Simulation summary

NiAs, thin film exposing the (11$\bar{2}$0) face, thickness ~7 Å, Fe replacing the outermost Ni atoms / PBEsol / average nearest-neighbor distance 2.347 Å / separation of the outermost nuclei along the surface normal 5.640 Å / nearest-neighbor distance between a substituted site and the rest of the film 2.314 Å
rhombohedral Sn$_2$Si$_3$C$_2$Ge$_3$(11$\bar{2}$0) surface (R3m), 5.6 Å slab / r²SCAN / average nearest-neighbor distance 2.141 Å / film thickness (nucleus to nucleus) 4.951 Å / min. internuclear distance 1.577 Å
rock-salt ScSb (Fm-3m), (001) surface, 5.9 Å film / PBE / average nearest-neighbor distance 2.922 Å / film thickness (nucleus to nucleus) 3.331 Å / min. internuclear distance 2.922 Å
Bi$_2$OS$_2$, 2D form / r²SCAN / average nearest-neighbor distance 2.380 Å / separation of the outermost nuclei along the surface normal 3.423 Å / lattice parameter a 4.237 Å / b-axis lattice constant 10.37 Å / mean Bi–neighbor distance (3 nearest neighbors) 2.452 Å
tetragonal Al$_5$N$_3$As$_2$(100) surface (I$\bar{4}$m2), 5.3 Å slab / PBE / average nearest-neighbor distance 2.044 Å / film thickness (nucleus to nucleus) 4.638 Å / min. internuclear distance 1.878 Å
chalcopyrite GaAgTe$_2$(110) surface, 4.5 Å slab / PBEsol / average nearest-neighbor distance 2.583 Å / film thickness (nucleus to nucleus) 3.352 Å / min. internuclear distance 2.536 Å
monoclinic AlInN$_2$(010) surface (Cm), 5.0 Å slab / r²SCAN / average nearest-neighbor distance 1.903 Å / film thickness (nucleus to nucleus) 3.566 Å / min. internuclear distance 1.800 Å
GaInSb$_2$, thin film exposing the (11$\bar{2}$0) face, thickness ~9 Å, As replacing the outermost Sb atoms / PBEsol / average nearest-neighbor distance 2.590 Å / separation of the outermost nuclei along the surface normal 7.018 Å / nearest-neighbor distance between a substituted site and the rest of the film 2.419 Å
orthorhombic Fe$_2$Mn(010) surface (Cmmm), 4.0 Å slab / PBE (remark: doubtful) / average nearest-neighbor distance 2.358 Å / film thickness (nucleus to nucleus) 2.077 Å / min. internuclear distance 2.191 Å
NbC (P63/mmc), (0001) surface, 4.4 Å film / PBE / average nearest-neighbor distance 2.149 Å / film thickness (nucleus to nucleus) 2.331 Å / min. internuclear distance 2.149 Å
fluorite-type NiSi$_2$(110) surface, 9.6 Å slab / PBE / average nearest-neighbor distance 2.323 Å / film thickness (nucleus to nucleus) 7.775 Å / min. internuclear distance 2.283 Å
MnP, thin film exposing the (001) face, thickness ~9 Å, As replacing the outermost P atoms / PBE / average nearest-neighbor distance 2.301 Å / separation of the outermost nuclei along the surface normal 8.478 Å / nearest-neighbor distance between a substituted site and the rest of the film 2.458 Å
rhombohedral K$_4$SeTe(11$\bar{2}$0) surface (R$\bar{3}$m), 8.3 Å slab / PBEsol / average nearest-neighbor distance 3.259 Å / film thickness (nucleus to nucleus) 5.637 Å / min. internuclear distance 3.190 Å
ScGeBiTe4 (R3m), sheet, 2 layers / rev-vdW-DF2 / average nearest-neighbor distance 2.965 Å / separation of the outermost nuclei along the surface normal 24.57 Å / avg. interlayer spacing 13.85 Å
monoclinic Pb$_2$GeSiO$_8$ (C2/m) / r²SCAN / average nearest-neighbor distance 1.875 Å / b-axis lattice constant 6.163 Å / cell length c 4.691 Å / angle between the a and c axes of the conventional cell 91.28 degrees / mean Pb–neighbor distance (6 nearest neighbors) 2.143 Å
Ta2PdS6 (C2/m), sheet, 2 layers / PBE+D3(BJ) / average nearest-neighbor distance 2.403 Å / separation of the outermost nuclei along the surface normal 9.394 Å / avg. interlayer spacing 5.740 Å
monoclinic ZnHgBeTe$_3$(010) surface (Cm), 8.5 Å slab / r²SCAN / average nearest-neighbor distance 2.513 Å / film thickness (nucleus to nucleus) 7.041 Å / min. internuclear distance 2.383 Å
hexagonal Cu$_2$AgCo(11$\bar{2}$0) surface (P$\bar{6}$m2), 6.5 Å slab / PBEsol / average nearest-neighbor distance 2.443 Å / film thickness (nucleus to nucleus) 5.787 Å / min. internuclear distance 2.205 Å
orthorhombic AlAuSe$_2$ (Pmn2$_1$), 2D form, 3 ML / PBE+D3(BJ) / average nearest-neighbor distance 2.448 Å / separation of the outermost nuclei along the surface normal 14.23 Å / avg. interlayer spacing 5.468 Å
tetragonal NbN(110) surface (I4$_1$md), 13.4 Å slab / r²SCAN / average nearest-neighbor distance 2.169 Å / film thickness (nucleus to nucleus) 12.19 Å / min. internuclear distance 2.112 Å
orthorhombic NiCoB$_2$(010) surface (Amm2), 7.2 Å slab / PBEsol / average nearest-neighbor distance 1.916 Å / film thickness (nucleus to nucleus) 5.682 Å / min. internuclear distance 1.751 Å
t-SnBaF₄, two-dimensional structure, 1 ML / PBE+D3(BJ) / average nearest-neighbor distance 2.344 Å / separation of the outermost nuclei along the surface normal 8.332 Å / lattice parameter a 4.392 Å
MoN (I4/mmm), (110) surface, 4.0 Å film / PBEsol / average nearest-neighbor distance 1.955 Å / film thickness (nucleus to nucleus) 2.103 Å / min. internuclear distance 1.955 Å
orthorhombic Co$_2$Fe$_3$(010) surface (Fmmm), 7.9 Å slab / PBEsol / average nearest-neighbor distance 2.386 Å / film thickness (nucleus to nucleus) 6.073 Å / min. internuclear distance 2.342 Å
AgInSn (P3m1), (11-20) surface, 6.8 Å film / PBE / average nearest-neighbor distance 2.873 Å / film thickness (nucleus to nucleus) 5.426 Å / min. internuclear distance 2.811 Å
Al2NP (P3m1), (11-20) surface, 15.7 Å film / PBE / average nearest-neighbor distance 2.003 Å / film thickness (nucleus to nucleus) 15.09 Å / min. internuclear distance 1.819 Å
orthorhombic Cd$_5$SSe$_4$(100) surface (Imm2), 8.7 Å slab / r²SCAN / average nearest-neighbor distance 2.562 Å / film thickness (nucleus to nucleus) 6.930 Å / min. internuclear distance 2.477 Å
hexagonal MoNbN$_2$(11$\bar{2}$0) surface (P6$_3$/mmc), 4.4 Å slab / PBE / average nearest-neighbor distance 2.085 Å / film thickness (nucleus to nucleus) 2.768 Å / min. internuclear distance 2.042 Å
simple cubic Ge(001) surface, 13.5 Å slab / PBE / average nearest-neighbor distance 2.669 Å / film thickness (nucleus to nucleus) 10.74 Å / min. internuclear distance 2.658 Å
HfNbCN (R3m), (11-20) surface, 9.5 Å film / PBEsol / average nearest-neighbor distance 2.140 Å / film thickness (nucleus to nucleus) 7.941 Å / min. internuclear distance 2.086 Å
LiInO2 (I41/amd), (100) surface, 4.3 Å film / PBEsol / average nearest-neighbor distance 2.131 Å / film thickness (nucleus to nucleus) 2.353 Å / min. internuclear distance 2.121 Å
chalcopyrite ZnGeP$_2$(110) surface (I$\bar{4}$2d), 5.8 Å slab / PBE / average nearest-neighbor distance 2.321 Å / film thickness (nucleus to nucleus) 4.496 Å / min. internuclear distance 2.246 Å